{"compound": "V_O with added N near the a-HfO2/a-SiO2 interface", "system": "2.0 Å into the a-HfO2 from interface 1", "method": "HISS", "remark": "one site in one model; shallow levels aren't counted; the passivant doesn't stay bonded at the defect; the defect moves or rebonds away from this site; a nearby site is lower; a lower state of another sort isn't counted; includes a wider rearrangement of the stack; a more oxidized form may be more stable", "stable charge with the Fermi level at the VBM of amorphous HfO2 [e]": 5, "stable charge with the Fermi level at the CBM of amorphous HfO2 [e]": -1}